Simulation summary

At the GGA-PBEsol level, Ba<sub>2</sub>GaO<sub>4</sub> (I4/mmm, no. 139) shows an elastic stiffness constant C<sub>33</sub> of 160.8 GPa, an elastic stiffness constant C<sub>44</sub> of 38.21 GPa, a Poisson's ratio (Voigt–Reuss–Hill average) of 0.321, a longitudinal wave velocity of the polycrystalline aggregate of 4.828 km s⁻¹, a polycrystalline shear wave velocity of 2.477 km s⁻¹ and an elastic Debye temperature θ<sub>D</sub> of 335.3 K.
At the r2SCAN+D3(BJ) level, BaIn<sub>2</sub>O<sub>4</sub> (R-3m, no. 166) (lattice parameters set to BaBi<sub>2</sub>O<sub>4</sub> values) shows an elastic stiffness constant C<sub>33</sub> of 136.1 GPa, an elastic stiffness constant C<sub>44</sub> of 26.00 GPa and a Poisson's ratio (Voigt–Reuss–Hill average) of 0.204.
According to r2SCAN+D3(BJ), α-HgS has an elastic stiffness constant C<sub>33</sub> of 49.45 GPa, an elastic stiffness constant C<sub>44</sub> of 18.71 GPa and a Poisson's ratio (Voigt–Reuss–Hill average) of 0.249. Measurements on it find a C33 of 48.6 GPa (α, 300 K) and a C44 of 21.4 GPa (cinnabar, single crystal).
According to r²SCAN, W5AlN6 (P3m1) has an elastic stiffness constant C<sub>33</sub> of 650.3 GPa, an elastic stiffness constant C<sub>44</sub> of 65.92 GPa, a Poisson's ratio (Voigt–Reuss–Hill average) of 0.378, a longitudinal wave velocity of the polycrystalline aggregate of 5.691 km s⁻¹, a polycrystalline shear wave velocity of 2.519 km s⁻¹ and an elastic Debye temperature θ<sub>D</sub> of 375.0 K.
At the r²SCAN level, Rb<sub>2</sub>CaBr<sub>2</sub>I<sub>2</sub> (I4/mmm, no. 139) (lattice parameters set to Rb<sub>2</sub>CaCl<sub>2</sub>I<sub>2</sub> values) shows an elastic stiffness constant C<sub>33</sub> of 35.51 GPa, an elastic stiffness constant C<sub>44</sub> of 2.95 GPa and a Poisson's ratio (Voigt–Reuss–Hill average) of 0.337.
According to r²SCAN, In<sub>4</sub>Al<sub>2</sub>Sb<sub>3</sub>As<sub>3</sub> (P-4m2, no. 115) has an elastic stiffness constant C<sub>33</sub> of 79.84 GPa, an elastic stiffness constant C<sub>44</sub> of 36.32 GPa, a Poisson's ratio (Voigt–Reuss–Hill average) of 0.276, a Vickers hardness (empirical model) of 4.309 GPa, a longitudinal wave velocity of the polycrystalline aggregate of 4.242 km s⁻¹ and a polycrystalline shear wave velocity of 2.358 km s⁻¹.
According to GGA-PBEsol, ZrW<sub>2</sub> (P6<sub>3</sub>/mmc, no. 194) has an elastic stiffness constant C<sub>33</sub> of 349.3 GPa, an elastic stiffness constant C<sub>44</sub> of 70.44 GPa, a Poisson's ratio (Voigt–Reuss–Hill average) of 0.331, a longitudinal wave velocity of the polycrystalline aggregate of 4.928 km s⁻¹, a polycrystalline shear wave velocity of 2.477 km s⁻¹ and an elastic Debye temperature θ<sub>D</sub> of 314.6 K.
According to HSE12, La2RhPdB2N2 (P-4m2) has an elastic stiffness constant C<sub>33</sub> of 307.7 GPa, an elastic stiffness constant C<sub>44</sub> of 73.81 GPa, a Poisson's ratio (Voigt–Reuss–Hill average) of 0.292, a longitudinal wave velocity of the polycrystalline aggregate of 5.859 km s⁻¹, a polycrystalline shear wave velocity of 3.176 km s⁻¹ and an elastic Debye temperature θ<sub>D</sub> of 437.5 K.
According to GGA-PBEsol, BaRu2SbP (I4mm) has an elastic stiffness constant C<sub>33</sub> of 70.91 GPa, an elastic stiffness constant C<sub>44</sub> of 39.87 GPa, a Poisson's ratio (Voigt–Reuss–Hill average) of 0.276, a longitudinal wave velocity of the polycrystalline aggregate of 4.210 km s⁻¹, a polycrystalline shear wave velocity of 2.343 km s⁻¹ and an elastic Debye temperature θ<sub>D</sub> of 279.1 K.
At the HSE level, La2PdPtGa4Al8 (I4/mmm) shows an elastic stiffness constant C<sub>33</sub> of 164.2 GPa, an elastic stiffness constant C<sub>44</sub> of 58.50 GPa, a Poisson's ratio (Voigt–Reuss–Hill average) of 0.269, a longitudinal wave velocity of the polycrystalline aggregate of 5.341 km s⁻¹, a polycrystalline shear wave velocity of 3.002 km s⁻¹ and an elastic Debye temperature θ<sub>D</sub> of 373.3 K.
At the GGA-PBEsol level, Cs<sub>2</sub>AlF<sub>6</sub> (P-3m1, no. 164) (at 15 gigapascals) shows an elastic stiffness constant C<sub>33</sub> of 123.9 GPa, an elastic stiffness constant C<sub>44</sub> of 37.43 GPa, a Poisson's ratio (Voigt–Reuss–Hill average) of 0.386, a longitudinal wave velocity of the polycrystalline aggregate of 4.870 km s⁻¹, a polycrystalline shear wave velocity of 2.100 km s⁻¹ and an elastic Debye temperature θ<sub>D</sub> of 300.2 K.
At the GGA-PBEsol level, CaMg<sub>2</sub>AsSb (P3m1, no. 156) shows an elastic stiffness constant C<sub>33</sub> of 77.36 GPa, an elastic stiffness constant C<sub>44</sub> of 35.53 GPa, a Poisson's ratio (Voigt–Reuss–Hill average) of 0.228, a longitudinal wave velocity of the polycrystalline aggregate of 4.882 km s⁻¹, a polycrystalline shear wave velocity of 2.898 km s⁻¹ and an elastic Debye temperature θ<sub>D</sub> of 325.2 K.
According to GGA-PBEsol, Mo<sub>2</sub>TiSiC<sub>4</sub> (P3m1, no. 156) has an elastic stiffness constant C<sub>33</sub> of 335.9 GPa, an elastic stiffness constant C<sub>44</sub> of 34.37 GPa, a Poisson's ratio (Voigt–Reuss–Hill average) of 0.383, a longitudinal wave velocity of the polycrystalline aggregate of 7.199 km s⁻¹, a polycrystalline shear wave velocity of 3.131 km s⁻¹ and an elastic Debye temperature θ<sub>D</sub> of 459.8 K.
At the rVV10 level, ordered SnS<sub>0.5</sub>Se<sub>0.5</sub> (R3m, no. 160) shows an elastic stiffness constant C<sub>33</sub> of 34.88 GPa, an elastic stiffness constant C<sub>44</sub> of 9.73 GPa and a Poisson's ratio (Voigt–Reuss–Hill average) of 0.344.
At the HSE level, CdScPS (R3m, no. 160) (lattice parameters set to CdInPS values) shows an elastic stiffness constant C<sub>33</sub> of 101.9 GPa, an elastic stiffness constant C<sub>44</sub> of 11.83 GPa, a Poisson's ratio (Voigt–Reuss–Hill average) of 0.393, a longitudinal wave velocity of the polycrystalline aggregate of 4.823 km s⁻¹, a polycrystalline shear wave velocity of 2.028 km s⁻¹ and an elastic Debye temperature θ<sub>D</sub> of 231.6 K.
At the HSE06+D3 level, SrIn2O4 (R-3m) shows an elastic stiffness constant C<sub>33</sub> of 223.8 GPa, an elastic stiffness constant C<sub>44</sub> of 40.58 GPa and a Poisson's ratio (Voigt–Reuss–Hill average) of 0.351.